Calculated properties

| compound | case | theory | remark | result |
|---|---|---|---|---|
| α-cristobalite SiO2(101) with 4.9 single silanols per nm² | reaction O-H* + SbI3 → O-SbI2* + HI (first ligand exchange), 1.63 nm² cell | ωB97M-V//r2SCAN+rVV10 | not checked against measurements | adsorption energy prior to reaction, negative for binding -0.82 eV; energy of the separated products relative to the separated reactants 0.34 eV; overall reaction energy at the best site found, separated reactants to separated products 0.10 eV; energy of the adsorbed products relative to the separated reactants, before desorption -0.01 eV; energy of desorption of the gaseous product 0.35 eV |
| clean (111) surface of silicon in its 2×2 adatom reconstruction | reaction B(CH3)3(g) → B(CH3)2* + CH3* (dissociative adsorption; B(CH3)2 goes to the Si rest atom and CH3 to the Si adatom) at an adatom and the nearest rest atom (bare Si and bare Si), 1.54 nm² slab cell | HSE06-D3(BJ)//r2SCAN+rVV10 | not checked against measurements | adsorption energy prior to reaction, negative for binding -0.74 eV; ΔE_rxn from the separated reactants to the product -1.93 eV |
| hydroxylated α-Al2O3(0001) slab carrying 15.3 bridging OH groups per square nanometre | reaction O-H* + Ga(NMe2)3 → O-Ga(NMe2)2* + HNMe2 (first ligand exchange), periodic cell with a 1.37 nm² cross section | r2SCAN+rVV10 | not checked against measurements | adsorption energy prior to reaction (negative values indicate binding) -1.72 eV; reaction energy ΔE at the best site sampled, with reactants and products at infinite separation -1.41 eV |
| H-Ge(110) surface with each top Ge atom singly terminated | etch step (*Ge)(*GeH)2Ge• + COF2(g) → (*Ge)(*GeH)2GeF + COF(g) (the dangling bond taking F from COF2), periodic slab with a lateral area of 1.36 nm² | HSE06-D3(BJ)//r2SCAN+rVV10 with a ωB97M-V cluster correction | not checked against measurements | pre-reaction adsorption energy (negative = favorable) -0.16 eV; ΔE_rxn with reactants and products at infinite separation 0.47 eV; reaction energy before product desorption (relative to isolated reactants) 0.28 eV; desorption energy E_des of the volatile product 0.20 eV |
| adsorbate-free anatase TiO2(001) | etch step CF3I(g) → CF3 (on 1 O and 1 Ti) + I (on 1 Ti), with the surface's Ti-O parted (CF3I breaking its C-I bond), lateral cell area of 1.28 nm² | rev-vdW-DF2//r2SCAN+rVV10 | not checked against measurements; the surface is metastable, as it has a lower form | pre-reaction adsorption energy, negative for a bound state -0.76 eV; ΔE from the separated reactants to the product -2.22 eV |
| β-Si3N4(0001) with a mixed termination of 6.0 NH2 nm⁻² and 6.0 NH nm⁻² | etch step (*N)2(*NH)Ge(NH2) + HCl(g) → (*N)2(*NH)GeCl + NH3(g) (HCl replacing NH2; Ge in place of the reacting Si atom), periodic slab with a lateral area of 1.50 nm² | r2SCAN+rVV10 | not checked against measurements; a proton is already shared or passed in the adsorbed state | pre-reaction adsorption energy (negative = favorable) -1.12 eV |
| fluorinated monoclinic ZrO2(-111), with 18.0 F per nm² | ligand transfer F* + AlH(CH3)2 → H* + AlF(CH3)2, which hands H to a top Zr atom (originally bonded to 5 F and 3 O), 1.33 nm² cell | HSE06-D3(BJ)//r2SCAN+rVV10 | not checked against measurements; the starting site has a lower form; the surface is metastable, as it has a lower form | pre-reaction adsorption energy, negative for a bound state -1.87 eV; ΔE from separated reactants to adsorbed products, prior to desorption -1.41 eV; E_rxn for the most stable form of the surface found, isolated reactants to isolated products -0.24 eV |